Simulation summary

At the DFT (r2SCAN) level, perovskite yttrium chromite shows a calculated Kane energy of the transition across the least direct gap of 0.00 eV.
According to r2SCAN+rVV10, TmLiSiO4 (Pnma, orthorhombic) has a formation energy of -3.34 eV per atom.
At the r2SCAN's bands fitted to HSE06's (with spin-orbit coupling) level, Ba2CuScO4 (P4/mmm) shows a band gap of the bands used, in HSE06 with spin-orbit coupling of 3.40 eV.
At the Boltzmann equation in r2SCAN+U level, CuTiO3 (copper titanate) (P-1, triclinic) (remark: without scattering by spins) shows a ratio of the best direction's lattice thermal conductivity to the worst's at 300 K by the Boltzmann equation in r2SCAN+U of 2.18, a lattice thermal conductivity in its worst direction at 300 K by the Boltzmann equation in r2SCAN+U of 4.65 W/(m K) and a mean lattice thermal conductivity at 300 K by the Boltzmann equation in r2SCAN+U of 8.05 W/(m K).
According to r2SCAN with the coupling to phonons, In2Ca4N (I41/amd, tetragonal) has a Sommerfeld coefficient γ in r2SCAN of 6.19 mJ/(mol K²).
According to DFT (r2SCAN), Lu3P2Se (P-3m1, trigonal) has a magnetic moment of 0.00 μB per atom.
According to DFT (r2SCAN), the (331) full-Heusler VCo2Si surface has a surface energy of 2.63 J/m².
At the hybrid DFT (HSE06) level, Zn3Sb2O8 (P21/c, monoclinic) shows a calculated band gap of 3.17 eV.